We ran r2SCAN+rVV10 on Sb_{Ta} in hexagonal S₄TaW (P6̄m2) (sublattice concentration 1/4) (remark: doubtful) and found that its density of states within about 0.4 eV of the Fermi level is 0.192 states/eV per atom.

When tetragonal Hf₃O₈Zr (I4̄2m) is calculated with r2SCAN meta-GGA (remark: doubtful: it includes the strain energy of another functional's geometry), the formation energy is -3.85 eV/atom.

We ran SevenNet-0 (machine-learned potential) on rhombohedral AlBiInSb (R3m) and found that its bulk modulus is 36 GPa.

When the (010) orthorhombic Al₃AsP₂ surface (Imm2) (d_slab = 17.8 Å) is calculated with PET-OMat-S (machine-learned potential), the surface energy is 0.89 J/m2.

When the (112̄0) trigonal GaInP₂ surface (P3m1) (d_slab = 10.0 Å) is calculated with r2SCAN meta-GGA, the ionization energy is 5.51 eV.

When neutral Cr_{Li} in monoclinic lithium chromium oxide (C2/m) (32-atom cell, μ_i = μ_i(pure element)) is calculated with WC (remark: doubtful: it includes the strain energy of another functional's geometry), the formation energy is 4.11 eV.

When monoclinic Ge₂SSe₂Sn₂Te (Pm) is calculated with rev-vdW-DF2, the density is 5.574 g/cm³, the mean distance to the nearest neighbour is 2.653 Å, the lattice constant a is 4.640 Å, the lattice constant b is 4.027 Å, the lattice constant c is 11.17 Å and the β of the conventional cell is 90.42 °.

When the (110) aluminum antimonide surface (d_slab = 6.5 Å) is calculated with DFT (PBEsol), the mean distance to the nearest neighbour is 2.661 Å, the distance between the film's outermost nuclei is 4.867 Å and the shortest distance between two atoms is 2.649 Å.

When trigonal Mg₃S₂Te (P31m) is calculated with DFT (PBEsol), the bulk modulus is 48 GPa.

When the (100) orthorhombic HZO surface (Pmmn) (d_slab = 7.1 Å) is calculated with WC (remark: doubtful: it includes the strain energy of another functional's geometry), the surface energy is 1.16 J/m2.

When orthorhombic Co₂GePtSi₂Ti₃ (Amm2) is calculated with DFT-LDA, the calculated band gap is 0.00 eV.

When Cd_{Ga} (site 2 of 2) in rhombohedral GaLu₃O₆ (R3̄) (sublattice concentration 1/4) is calculated with r2SCAN+rVV10 (remark: doubtful: it includes the strain energy of another functional's geometry), the substitution energy is 4.54 eV.

When neutral V_{Hg} (site 3 of 4) in monoclinic Hg₄Te₅Zn (Cm) (30-atom cell, μ_i = μ_i(pure element)) is calculated with PET-MAD-S 1.6+D3(BJ) (machine-learned potential), the formation energy is 1.37 eV.

When monoclinic HfSnTe₄ (P2/m) is calculated with r2SCAN+D3(BJ), the volume is 32.3 Å³/atom.

When the (100) surface of SnGeSi4 (Imm2) (6.0 Å film, hydrogen-capped) is calculated with DFT (PBE), the ionization energy is 4.59 eV.

We ran DFT (PBEsol) on the (11-20) surface of TiSi3C4 (P3m1) (6.3 Å film) and found that its electron affinity is 4.03 eV.

We ran DFT (PBE) on the (112̄0) trigonal CrMnTe₂ surface (P3̄m1) (d_slab = 4.2 Å) and found that its net magnetic moment is 2.03 μB/atom.

When the (112̄0) trigonal Cd₂S₂SeZn surface (P3m1) (d_slab = 6.2 Å) is calculated with DFT (PBE), the calculated smallest direct gap is 1.758 eV.

When the (001) surface of CoNiSi4 (C2/m) (19.3 Å film) is calculated with MACE-MPA-0 (machine-learned potential), the surface energy is 1.64 J/m2.

We ran r2SCAN meta-GGA on HfZrN2 (I41/amd) and found that its density of states within about 0.4 eV of the Fermi level is 0.300 states/eV per atom.

We ran r2SCAN meta-GGA on monoclinic AlGaN₆Sc₄ (C2/m) and found that its volume is 10.5 Å³/atom.

When CdSe (hexagonal, P63mc) is measured, the electron affinity is 4.95 eV. We ran DFT-LDA on the (110) zinc-blende cadmium selenide surface (d_slab = 8.8 Å) and found that its electron affinity is 4.70 eV.

When TiTa3O8 (P2/m) is calculated with r2SCAN meta-GGA (remark: doubtful: it includes the strain energy of another functional's geometry), the formation energy is -2.98 eV/atom.

We ran DFT (PBEsol) on trigonal Al₅GaN₆ (P31m) and found that its bulk modulus is 199 GPa.